Simulation summary

When an O atom (neighbours Ga at 1.79 Å (which has 4 O), Ga at 1.82 Å (4 O); 3.7 Å from the defect) at an O vacancy (charge +2; the missing O was bonded to 4 Ga; nearest metals Ga at 2.2 Å, Ga at 2.2 Å, Ga at 2.5 Å, Ga at 2.7 Å and Ga at 3.5 Å) in amorphous indium-gallium oxide (1:5 In:Ga) (broadened by 1 eV, energy scale aligned to the experimental peak of ZnO) is calculated with r2SCAN with a full core hole (remark: such values missed their lab check; a learned potential made the glass), the O K-edge absorption threshold (taken at a cross-section of 0.25 Mb) is 531.67 eV, the normalized first moment of the O K-edge XAS spectrum over 528–548 eV is 538.37 eV, the O K-edge NEXAFS peak position (1st of 4) is 534.9 eV, the O K-edge absorption peak energy (2nd of 4 peaks) is 538.8 eV, the energy of the 3rd of 4 peaks in the O K-edge XAS spectrum is 543.1 eV and the photon energy of the 4th of 4 absorption maxima at the oxygen K edge is 546.6 eV.

We ran r2SCAN with half a core hole on an O atom (neighbours Ga at 1.89 Å (which has 4 O), In at 2.22 Å (6 O), Zn at 2.25 Å (5 O), In at 2.46 Å (6 O), In at 2.54 Å (4 O); 3.01 Å from the defect) at an O vacancy (charge 0; the missing O was bonded to 1 In, 1 Ga and 1 Zn; nearest metals In at 1.8 Å, Ga at 2.5 Å, Zn at 2.6 Å, Zn at 2.7 Å and In at 3.3 Å) in amorphous In-Ga-Zn-O (In:Ga:Zn = 3:2:1) (broadened by 1 eV, energy scale aligned to the experimental peak of ZnO) (remark: such values missed their lab check; a learned potential made the glass; it may ionize in a larger cell) and found that its O K-edge absorption threshold (taken at a cross-section of 0.25 Mb) is 530.97 eV, its normalized first moment of the O K-edge XAS spectrum over 528–548 eV is 538.27 eV, its O K-edge NEXAFS peak position (1st of 3) is 533.1 eV, its O K-edge absorption peak energy (2nd of 3 peaks) is 537.4 eV and its energy of the 3rd of 3 peaks in the O K-edge XAS spectrum is 540.9 eV.

When an O atom (neighbours Ga at 1.89 Å (which has 3 O), Ga at 1.98 Å (5 O), Ga at 2.06 Å (5 O); 3.02 Å from the defect) at an O vacancy (charge 0; the missing O was bonded to 3 Ga and 1 Zn; nearest metals Ga at 1.4 Å, Ga at 1.8 Å, Zn at 2.6 Å, Ga at 2.8 Å and Ga at 3.5 Å) in amorphous gallium-zinc oxide (5:1 Ga:Zn) (broadened by 1 eV, energy scale aligned to the experimental peak of ZnO) is calculated with r2SCAN with half a core hole (remark: such values missed their lab check; a learned potential made the glass; includes a lasting rearrangement of the glass), the O K-edge absorption threshold (taken at a cross-section of 0.25 Mb) is 531.86 eV, the normalized first moment of the O K-edge XAS spectrum over 528–548 eV is 539.04 eV, the O K-edge NEXAFS peak position (1st of 3) is 535.7 eV, the O K-edge absorption peak energy (2nd of 3 peaks) is 539.5 eV and the energy of the 3rd of 3 peaks in the O K-edge XAS spectrum is 546.5 eV.

When an O atom (neighbours In at 2.13 Å (which has 5 O), In at 2.16 Å (5 O), In at 2.23 Å (6 O), In at 2.27 Å (6 O); 2.84 Å from the defect) at an O vacancy (charge 0; the missing O was bonded to 1 In, 1 Ga and 1 Zn; nearest metals Ga at 1.7 Å, Zn at 1.7 Å, In at 2.2 Å, In at 3.0 Å and Zn at 3.3 Å) in amorphous In-Ga-Zn-O (In:Ga:Zn = 2:1:3) (broadened by 1 eV, energy scale aligned to the experimental peak of ZnO) is calculated with LAK with a full core hole on r2SCAN geometries (remark: such values missed their lab check; a learned potential made the glass), the O K-edge absorption threshold (taken at a cross-section of 0.25 Mb) is 531.36 eV, the normalized first moment of the O K-edge XAS spectrum over 528–548 eV is 538.17 eV, the O K-edge NEXAFS peak position (1st of 2) is 532.3 eV and the O K-edge absorption peak energy (2nd of 2 peaks) is 538.9 eV.

When an O atom (neighbours Ga at 1.83 Å (which has 5 O), In at 2.08 Å (6 O), In at 2.12 Å (5 O)) in InGaZnO4 quenched into the amorphous state at 3 K ps⁻¹ (defect-free, melt-quenched sample 5, broadened by 1 eV, energy scale aligned to the experimental peak of ZnO) is calculated with LAK with a full core hole on r2SCAN geometries (remark: such values missed their lab check; a learned potential made the glass), the O K-edge absorption threshold (taken at a cross-section of 0.25 Mb) is 531.69 eV, the normalized first moment of the O K-edge XAS spectrum over 528–548 eV is 538.63 eV, the O K-edge NEXAFS peak position (1st of 3) is 533.7 eV, the O K-edge absorption peak energy (2nd of 3 peaks) is 537.8 eV and the energy of the 3rd of 3 peaks in the O K-edge XAS spectrum is 540.0 eV.

When an O atom (neighbours Zn at 1.95 Å (which has 4 O), Zn at 1.98 Å (4 O), In at 2.09 Å (5 O), In at 2.21 Å (5 O)) in amorphous indium-zinc oxide (1:2 In:Zn) (defect-free, melt-quenched sample 3, broadened by 1 eV, energy scale aligned to the experimental peak of ZnO) is calculated with r2SCAN with half a core hole (remark: such values missed their lab check; a learned potential made the glass), the O K-edge absorption threshold (taken at a cross-section of 0.25 Mb) is 531.59 eV, the normalized first moment of the O K-edge XAS spectrum over 528–548 eV is 538.85 eV, the O K-edge NEXAFS peak position (1st of 3) is 533.4 eV, the O K-edge absorption peak energy (2nd of 3 peaks) is 537.1 eV and the energy of the 3rd of 3 peaks in the O K-edge XAS spectrum is 545.5 eV.

When an O atom (neighbours Ga at 1.82 Å (which has 4 O), In at 2.17 Å (6 O), Ga at 2.23 Å (6 O), In at 2.28 Å (6 O)) in amorphous indium-gallium oxide (2:1 In:Ga) (quenched sample #5, defects: none, rearranged to lower energy, broadening: 1 eV, energy calibration: measured ZnO peak) is calculated with r2SCAN with a full core hole (remark: such values missed their lab check; a learned potential made the glass), the O K-edge absorption threshold (taken at a cross-section of 0.25 Mb) is 532.39 eV, the normalized first moment of the O K-edge XAS spectrum over 528–548 eV is 538.27 eV, the O K-edge NEXAFS peak position (1st of 3) is 535.0 eV, the O K-edge absorption peak energy (2nd of 3 peaks) is 537.4 eV and the energy of the 3rd of 3 peaks in the O K-edge XAS spectrum is 540.1 eV.

We ran LAK with a full core hole on r2SCAN geometries on an O atom (neighbours Ga at 1.85 Å (which has 4 O), Ga at 1.85 Å (4 O), Ga at 1.92 Å (5 O)) in amorphous In-Ga-Zn-O (In:Ga:Zn = 1:4:1) (defect-free, melt-quenched sample 1, broadened by 1 eV, energy scale aligned to the experimental peak of ZnO) (remark: such values missed their lab check; a learned potential made the glass) and found that its O K-edge absorption threshold (taken at a cross-section of 0.25 Mb) is 533.29 eV, its normalized first moment of the O K-edge XAS spectrum over 528–548 eV is 538.85 eV and its energy of the sole O K-edge XANES peak is 536.4 eV.